crystal; symmetry; functional; remark; energy of formation [eV per atom]; lab value
orthorhombic Ni3Rh2; Immm; PET-OMat-S (machine-learned potential); -; 0.04; -
tetragonal Li2S4SiZn; I-4; DFT (PBEsol); -; -1.04; -
tetragonal Cu3Mg4Ru; P4/mmm; LAK; doubtful: it includes the strain energy of another functional's geometry; -0.06; -
trigonal Au4In3Sn3; P3m1; BEEF-vdW; doubtful: it includes the strain energy of another functional's geometry; -0.11; -
orthorhombic AlGa3N3P; Ima2; MACE-MPA-0+D3(BJ) (machine-learned potential); -; -0.54; -
triclinic AgHg2InS2Se2; P1; DFT (PBEsol); -; -0.29; -
trigonal CdGeSe; P3m1; rSCAN; doubtful: it includes the strain energy of another functional's geometry; -0.03; -
cubic In7Pt; Fm-3m; DFT (PBEsol); -; 0.03; -
hexagonal LaCl3 (lanthanum chloride); P63/mmc; PBEsol+D3(BJ); -; -2.55; LaCl3 (P63/m): formation enthalpy = -1105 kJ/mol (298 K)
Mg6O5Se; C2/m; DFT (LDA); doubtful: it includes the strain energy of another functional's geometry; -2.52; -
trigonal Al2BIn3Sb6; P3m1; optPBE-vdW; -; 0.07; -
tetragonal Pb4Se3SnTe2; I4mm; MS2; doubtful: it includes the strain energy of another functional's geometry; -0.42; -
hexagonal AlNV2; P63/mmc; DFT (r2SCAN); -; -0.89; -
rhombohedral AsBPSb; R3m; r2SCAN-L; doubtful: it includes the strain energy of another functional's geometry; 0.02; -
Y3Pd2Mg; P4/mmm; optB86b-vdW; doubtful: it includes the strain energy of another functional's geometry; -0.62; -
trigonal Hf3Se7Sn2Te3; P3m1; DFT (LDA); doubtful: it includes the strain energy of another functional's geometry; -0.78; -
tetragonal AgGa2PSe2; I-4m2; DFT (PBEsol); -; -0.39; -
tetragonal Be2Hg3SSe4; I-4m2; DFT (PBEsol); -; -0.38; -
K3Ca2F7; I4/mmm; DFT (PBEsol); -; -3.32; -
C4H6As10; P21/c; r2SCAN+D3(BJ); -; 0.49; -
Mg2VO3; C2/m; rMS-RPBEl; doubtful: it includes the strain energy of another functional's geometry; -2.32; -
triclinic C16H22Br6F2As2Sn; P-1; HSE06+D3(BJ); -; -0.28; -
tetragonal Cd4Ge2La2Ni; I4/mmm; DFT (PBEsol); -; -0.40; -
tetragonal AuW2; I4/mmm; DFT (r2SCAN); -; 0.45; -